Simulation summary

compound  space group  system  theory  remark  result
hydroxylated (-111)-oriented monoclinic HfO2 surface with 2.3 × 10¹⁴ terminal and 2.3 × 10¹⁴ bridging OH per cm²  -  band of the bend of OH bonded to two Hf (the 3rd highest in wavenumber of 4 such; one mode per cell) at the reacting site after the step O-H* + SiH3(NSi2H6) → O-SiH3* + disilazane, 1.3 nm² cell  rev-vdW-DF2  such values missed their lab check in r2SCAN+rVV10; the product may have lower forms  harmonic wavenumber 864 cm-1
6-atom Sn cluster on the bare ZrN(100) surface  -  lowest form found, unreacted with the surface  RPBE  the same calculation in r2SCAN+rVV10 missed its lab check; the program warned about an electronic state; the flat form isn't level  energy to detach one atom as an isolated adatom -0.29 eV
reaction Si3H8* + Cl* -> SiH3SiH2SiH2* + HCl* on silicon-terminated NbSi2(10-12) precovered with 9.1 Cl/nm²  -  1.53 nm² cell  r²SCAN+rVV10//rev-vdW-DF2  the same calculation in rev-vdW-DF2 missed its lab check on clean surfaces' barriers; the surface itself rearranges; the layer rearranges into a lower form than its reference; the layer rearranges into a higher form than its reference, and a lower one may exist; the layer has a lower arrangement that the search missed; the barrier may be too high, as the path starts above the reactants' lowest state; the search may have missed a lower arrangement of the layer; may include a further rebuilding of the surface  reverse activation barrier from the separately adsorbed products 2.13 eV
h-BN  P63/mmc  B on N's site next to Si on B's site, at the measured lattice, charge 0, spin 1/2, about Cs symmetry, nucleus: B with 2 N at 1.45 to 1.46 Å and 1 B at 1.61 Å, 1.61 Å from the atom with the most spin, mean of 2 alike  DD-PBE0 on HSE06 geometries  -  isotropic ¹¹B hyperfine coupling a -21.1 MHz; axial ¹¹B hyperfine coupling b (A∥ = a + 2b) 3.42 MHz; quadrupole coupling eQVzz/h of ¹¹B 4.29 MHz; net spin on the atom (in its Voronoi cell) 0.058 electrons
thermal ALD of Ir on Ir(100) from Ir(acac)(CO)2, then O3, then H2  -  doses: 10 Pa for 2 s then 100 Pa for 10 s then 100 Pa for 10 s, with 5 s purges, acac: acetylacetonate  a mean-field microkinetic model on RPBE//rev-vdW-DF2 (worse than guessing on published processes)  this model missed its lab check; the model has no sink for the precursor's carbon, so any that stays limits growth; etching; that may be false, as this functional puts deposition too far uphill; etching may be this functional's error  net Ir growth per cycle (100 °C) -1500 atoms/nm²; net Ir growth per cycle (200 °C) -1.5e+07 atoms/nm²; net Ir growth per cycle (300 °C) -1.2e+07 atoms/nm²; net Ir growth per cycle (400 °C) -1e+07 atoms/nm²
the reaction SiH4* + Cl* → SiH3* + HCl* on Si-terminated CoSi2(111) precovered with 9.9 Cl per nm²  -  1.12 nm² cell  harmonic transition-state theory on optB88-vdW//rev-vdW-DF2  the same calculation in rev-vdW-DF2 missed its lab check on clean surfaces' barriers; the surface itself rearranges; the layer rearranges into a lower form than its reference; an adsorbed state may be short-lived; the layer has a lower arrangement that the search missed; the barrier may be too high, as the path starts above the reactants' lowest state; the layer rearranges into a higher form than its reference, and a lower one may exist; may include a further rebuilding of the surface  log10 of the backward rate constant in s⁻¹ (300 °C, per site at unit coverages) -3.6
AlSb (F-43m) with C on 6.25% of the Al sites (1.1×10²¹ cm⁻³)  -  periodic array of neutral dopants, at the undoped r2SCAN+rVV10 lattice, site symmetry -43m  r²SCAN  not checked against measurements  mean nearest-neighbor distance of C 2.354 Å; displacement of C from the lattice site 0.00 Å; magnetic moment per dopant 0.74 μB; mean nearest-neighbor distance of the replaced atom in the undoped host 2.667 Å
amorphous mixed oxide of indium, gallium and zinc in the atomic proportions 5:1:6  -  O atom (bonded to 2 In and 1 Ga; 3.44 Å from the defect) at interstitial H (charge -1; as a hydroxyl; nearest metals Zn at 2.5 Å, Zn at 2.6 Å, Ga at 2.7 Å, In at 2.7 Å and In at 2.8 Å)  r²SCAN  not checked against measurements; a learned potential made the glass; it may ionize in a larger cell; metals trap two of the electrons, and in HSE06 such forms are almost never as stable as charge +1; includes a lasting rearrangement of the glass; without the cell's charged background, about 0.2 eV higher per unit of positive charge; with the core hole its sign may differ  initial-state O 1s binding-energy shift (relative to its element's mean in the defect-free film) -0.10 eV; initial-state O 1s binding-energy shift (relative to the same atom without the defect) -0.36 eV
amorphous SiO2 with 4.1 OH per nm²  -  band of the Si-O stretch of OH bonded to Si (mixed with the motion of the slab's own bonds; bend of OH bonded to Si; 5 modes per cell) at the reacting site before the step O-H* + HfCl4 → O-HfCl3* + HCl, 1.5 nm² cell  GGA-PBEsol  not checked against measurements; one small patch, and a learned potential made the glass; rough, from few k-points  infrared intensity (per cell, summed over both in-plane directions) 650 km/mol
the reaction TaF5* → TaF4* + F* on Si-terminated TaSi2(10-12) precovered with 3.9 N(CH3)2 per nm²  -  1.53 nm² cell  harmonic transition-state theory on RPBE//rev-vdW-DF2  the layer rearranges into a higher form than its reference, and a lower one may exist; may be too fast, as any rise to the separated fragments isn't counted; the reactant is unbound in this method, so this means little  log10 of the forward rate constant in s⁻¹ (200 °C) -20.5; log10 of the forward rate constant in s⁻¹ (300 °C) -15.1; log10 of the forward rate constant in s⁻¹ (400 °C) -11.3
wurtzite beryllium oxide  -  Li-on-Be substitution (Li_Be), charge -1  r²SCAN  -  Bader charge of O (mean over 4 atoms 1.8 Å from the defect's centre) -1.69 e; Bader charge of Be (mean over 10 atoms 2.7 Å from the defect's centre) 1.72 e; Bader charge of O (one atom 2.7 Å from the defect's centre) -1.73 e
amorphous In-Ga-Zn oxide (In:Ga:Zn = 1:3:6)  -  Zn atom (bonded to 4 O; 2.75 Å from the defect) at an O vacancy (charge 0; the missing O was bonded to 1 In, 1 Ga and 2 Zn; nearest metals Zn at 1.6 Å, Zn at 1.7 Å, In at 2.2 Å, Ga at 2.4 Å and Zn at 2.8 Å)  r²SCAN  such values missed their lab check; a learned potential made the glass  quadrupole coupling C_Q of ⁶⁷Zn 28.8 MHz; field-gradient asymmetry η 0.28
Al2O3-covered In0.5Ga0.5As(110)  -  added F atom (bonded to 1 Al at 1.79 Å; 2.2 Å into the amorphous Al2O3 from the interface) at an As dangling bond (backed by two Ga and one In) with added F (charge -2; 0.7 Å into the amorphous Al2O3 from the interface) in a stack  PBEsol ΔSCF on HSE06 geometries  atoms' shifts narrowly missed their lab check; one small model of the interface; the alloy is an ordered stand-in; the passivant doesn't stay bonded at the defect; the defect has rebonded away from its first site  core-level F 1s binding energy (from the valence band maximum of In0.5Ga0.5As, calibrated to one measured line) 684.36 eV
the gas-phase ligand exchange TiHF3 + SiH4 → TiH2F2 + SiH3F  -  -  CCSD(T)//ωB97X-D3(BJ)  not checked against measurements; the saddle lies below the separated products; its basis overbinds saddles with such heavy atoms, so the barrier is probably too low  activation enthalpy at 298 K (from separated reactants, singlet path) 80.4 kJ/mol
bare TiN(100)  -  C atom (in C4H10O3P; bonded to 3 H and C) of reacted BuPO3H2 (split into C4H10O3P (on Ti) and H (on Ti)), coverage 0.56 per nm²  r²SCAN on r²SCAN+rVV10 geometries  other products may be lower  Bader charge of C (ground state) 0.04 e
ordered Ga0.25Al0.75P  P-43m, #215  K-on-Ga substitution (K_Ga), an ordered alloy  r²SCAN  -  Bader charge of the K atom (defect charge +1) 0.75 e; Bader charge of the K atom (defect charge 0) 0.74 e; Bader charge of the K atom (defect charge -2) 0.71 e
protonolysis reaction RhHCl2(g) + H2(g) → RhH2Cl(g) + HCl(g)  -  -  PBE0-D3(BJ) on a saddle from the learned potential OrbMol-v2  not checked against measurements; DFT didn't confirm this saddle  transition-state electronic energy relative to the separated reactants (triplet path) 55.9 kJ/mol
CH3CH2I* → C2H5* + I* step on the (111) facet of Rh precovered with 1.3 hfac per nm²  -  1.57 nm² cell, hfac: hexafluoroacetylacetonate  harmonic transition-state theory on rev-vdW-DF2  this method missed its lab check on clean surfaces' barriers; further bonds break past the saddle  log10 of the forward rate constant in s⁻¹ (200 °C) 10.7; log10 of the forward rate constant in s⁻¹ (300 °C) 11.1; log10 of the forward rate constant in s⁻¹ (400 °C) 11.4; log10 of the backward rate constant in s⁻¹ (300 °C, per site at unit coverages) 0.4
amorphous Ga-Zn mixed oxide with a molar Ga-to-Zn ratio of 5:1  -  O atom (neighbours Ga at 1.90 Å (which has 4 O), Ga at 1.95 Å (5 O), Ga at 2.01 Å (5 O), Zn at 2.03 Å (5 O)), defect-free, quenched sample 1, 1 eV broadening, energy scale calibrated to ZnO's measured peak  LAK with a full core hole on r²SCAN geometries  such values missed their lab check; a learned potential made the glass  onset of the O K-edge absorption (where the cross-section reaches 0.25 Mb) 533.37 eV; centroid of the O K-edge absorption (over 528 to 548 eV) 539.02 eV; peak energy of the O K-edge absorption (1st of 3 peaks) 535.1 eV; peak energy of the O K-edge absorption (2nd of 3 peaks) 537.4 eV; peak energy of the O K-edge absorption (3rd of 3 peaks) 540.7 eV
amorphous mixed oxide of indium, gallium and zinc in the atomic proportions 2:1:2  -  O atom (bonded to 2 In and 2 Ga; 3.38 Å from the defect) at an O vacancy (charge 0; the missing O was bonded to 2 In and 1 Zn; nearest metals In at 1.9 Å, Zn at 2.3 Å, Zn at 2.6 Å, In at 2.7 Å and Zn at 3.2 Å)  r²SCAN  not checked against measurements; a learned potential made the glass; it may ionize in a larger cell; with the core hole its sign may differ  initial-state O 1s binding-energy shift (relative to its element's mean in the defect-free film) 0.54 eV; initial-state O 1s binding-energy shift (relative to the same atom without the defect) -0.25 eV
W(CH3)6 + OH → W(CH2)(CH3)5 + H2O (abstraction, gas phase)  -  -  r²SCAN-D4//ωB97X-D3(BJ)  the same calculation in ωB97M-V missed its lab check on activation energies  activation enthalpy at 298 K (from separated reactants, doublet path) -32.7 kJ/mol
uncovered InP (110) crystal face  -  etch step *In + *PH2 + HF(g) → *In-F + PH3(g) (HF turning PH2 into PH3; once the site has reacted with 2 HF), 1.47 nm² cell  r²SCAN+rVV10  the saddle covers only a later part of the step; charges from the smooth valence density  Bader charge of the reacting P atom at the transition state 0.54 e; Bader charge of the reacting F atom at the transition state -0.82 e; Bader charge of the reacting H atom at the transition state 0.76 e
near-interfacial V_O in an amorphous HfO2/SiO2 bilayer, both layers amorphous  -  0.6 Å into the amorphous HfO2 from interface 2, total charge +2, reaction: H in the O vacancy + H on a nearby anion → the vacancy + H2  HISS  one path at one site in one model; may include a change elsewhere in the stack; the reactants have a lower arrangement; the products have a lower arrangement; not checked against measurements  reaction energy (final less initial state) 0.27 eV
the aqueous cleavage of the Si-N bond of SiF3-NHBH2 (a cluster model of SiBN) by HF2⁻  -  3 further explicit waters, etchant at 1 mol/L, associative path  ωB97M-V/SMD//B3LYP-D4  this method missed its lab check; no saddle was found, so a constrained structure stands in for it  Gibbs energy of the first transition state relative to the separated reactants (Si-F forms, 25 °C) 27.0 kJ/mol